First-principles data

Crystal  Space group  Case  Functional  Remark  Result  measured
Hf2Zr2O  P4/mmm  -  BEEF-vdW  -  lowest optical-branch frequency at the BZ center (negative for an imaginary mode) 108.5 1/cm  -
Ba2V3O9  P2_1  (001)-plane biaxial strain: -0.5%  BEEF-vdW  -  computed Eg 0.31 eV  -
Nb3Ru  Immm  -  DFT-r2SCAN  -  density ρ 9.396 g/cm³; mean nearest-neighbour distance 2.778 Å; cell length a 3.220 Å; unit-cell parameter b 4.542 Å; lattice parameter c 9.178 Å; minimum distance from Ru to any other atom 2.776 Å  -
TiTe4  P4/mcc  -  LAK  -  heat of formation -0.35 eV atom⁻¹  -
As2Se5  Fdd2  -  DFT-PBEsol  -  computed Eg 1.78 eV  -
SrLaPt2Zn2  P-3m1  -  PET-OMat-S (machine-learned potential)  -  C44 20.03 GPa; Hill-averaged Poisson ratio 0.378; longitudinal sound speed in the polycrystalline material 3.010 km/s; transverse elastic wave velocity in the polycrystal 1.334 km/s; Debye temperature ΘD from the average sound velocity 156.5 K  -
MgBeSe2  P-4m2  -  GW (G0W0@r2SCAN)  -  computed Eg 4.28 eV  -
hexagonal CrSi2  -  under uniaxial strain of +1.5% in the [11-20] direction  PBEsol+DMFT  -  computed Eg 0.28 eV  unstrained CrSi2 (P6222): band gap 0.3 eV (approximate)
Ga3P2As  P-4m2  -  DFT-HSE06  -  computed min. direct gap 2.151 eV  -
NiRu  P4/mmm  -  DFT-HSE06  -  lowest optical-branch frequency at the BZ center (negative for an imaginary mode) 193.9 1/cm  -
Zr2N2O  I4/mmm  -  DFT-HSE06  -  heat of formation -2.27 eV atom⁻¹  -
SrZnSi2N4  I-4  in the CaZnSi2N4 lattice  Hartree-Fock  -  computed min. direct gap 11.60 eV  -
MgYAu2Ga2  P-3m1  -  DFT-PBEsol  -  near-Fermi-level density of states (DOS, window half-width ≈ 0.2 eV) 0.458 states/eV per atom; G_VRH 36.90 GPa; E_VRH 97.74 GPa; C11 186.0 GPa; C12 88.83 GPa; C13 65.19 GPa  -
LaAgZnAl2  Imm2  -  PET-MAD-S 1.6 (machine-learned potential)  -  volume per atom 20.4 A^3/atom  -
BeHgZn2S4  I-42m  -  DFT-HSE06  -  volume per atom 19.5 A^3/atom  -
Gd3ScO  Pm-3m  -1.2% biaxial strain in the (001) plane  DFT-PBEsol  not the ground state  lowest optical-branch frequency at the BZ center (negative for an imaginary mode) 98.45 1/cm  -
CuPN2  I-42d  under uniaxial strain of +0.8% in the [001] direction  DFT-r2SCAN  -  mean transverse normal strain -0.299 %  -
In4P3Sb  Amm2  -  GFN1-xTB (tight binding)  without LO-TO splitting  ω_max(Γ) 328 1/cm  -
Li2AgSn  Fm-3m  -  rev-vdW-DF2  -  near-Fermi-level density of states (DOS, window half-width ≈ 0.2 eV) 0.298 states/eV per atom; avg. Fermi velocity vF 10.54 10⁵ m/s  -
IrRu  I41/amd  -  rev-vdW-DF2  -  near-Fermi-level density of states (DOS, window half-width ≈ 0.2 eV) 0.964 states/eV per atom; avg. Fermi velocity vF 6.306 10⁵ m/s  -
Ba4InGa5Si2  Imm2  -  DFT-PBEsol  -  near-Fermi-level density of states (DOS, window half-width ≈ 0.4 eV) 0.581 states/eV per atom; frequency of the highest optical mode at Γ in the computed cell 293.2 1/cm  -
TiZrB2  Amm2  -  OFR2  -  heat of formation -0.75 eV atom⁻¹  -
YCoAl2  Cmcm  +1.5% uniaxial deformation along [100], cell otherwise fixed  DFT-r2SCAN  -  lowest optical-branch frequency at the BZ center (negative for an imaginary mode) 110.7 1/cm  -
Hf3Ta3Sn2  R32  -  mBEEF  -  heat of formation -0.14 eV atom⁻¹  -
InCu3O2  R-3m  under 10 GPa pressure  DFT-r2SCAN  -  volume per atom 13.8 A^3/atom  -
Sr5S4Se  C2/m  -  DFT-r2SCAN  without LO-TO splitting  ω_max(Γ) 242 1/cm  -
Ga3BP4  R3m  -  MACE-MPA-0 (machine-learned potential)  -  G_VRH 41.64 GPa; E_VRH 107.7 GPa; C11 142.2 GPa; C12 61.62 GPa; C13 49.70 GPa; C33 176.8 GPa  -
PbGeSeTe  R3m  -  DFT-PBEsol  -  volume per atom 27.3 A^3/atom  -
MgHfZn2  Fm-3m  -  DFT-PBEsol  -  lowest optical-branch frequency at the BZ center (negative for an imaginary mode) 144.5 1/cm; electron-phonon interaction constant lambda 0.187; conduction-electron mean free path at 300 K 15.80 nm  -
MgCd2S2Te  P3m1  at 1.5 GPa  DFT-r2SCAN  -  volume per atom 26.9 A^3/atom  -
TiV2Si6  C222  in the TiNb2Si6 lattice  DFT (LDA)  -  near-Fermi-level density of states (DOS, window half-width ≈ 0.2 eV) 0.378 states/eV per atom  -
TaInO2  R-3m  -  MACE-MPA-0 (machine-learned potential)  -  C44 35.99 GPa; Hill-averaged Poisson ratio 0.361; longitudinal sound speed in the polycrystalline material 4.559 km/s; transverse elastic wave velocity in the polycrystal 2.127 km/s; Debye temperature ΘD from the average sound velocity 293.4 K  -